Simulation summary

α-quartz SiO2 in P3221, Ga on Si's site next to N on O's site, charge +1, spin 1/2, about C1 symmetry, nucleus: O with 1 N at 1.33 Å and 1 Si at 1.73 Å, 1.33 Å from the atom with the most spin by DD-PBE0 on HSE06 geometries → isotropic ¹⁷O hyperfine coupling a -42.0 MHz, axial ¹⁷O hyperfine coupling b (A∥ = a + 2b) -47.9 MHz, quadrupole coupling eQVzz/h of ¹⁷O -13.5 MHz, net spin on the atom (in its Voronoi cell) 0.251 electrons
monoclinic HfO2 in P21/c, interstitial Ni, charge +3, spin 1/2, about C1 symmetry, nucleus: O with 4 Hf at 2.15 to 2.34 Å and 1 Ni at 2.42 Å, 2.42 Å from the atom with the most spin by r²SCAN on HSE06 geometries (remark: in a test radical the isotropic part was over 25% off the all-electron value) → isotropic ¹⁷O hyperfine coupling a -36.0 MHz, axial ¹⁷O hyperfine coupling b (A∥ = a + 2b) -19.8 MHz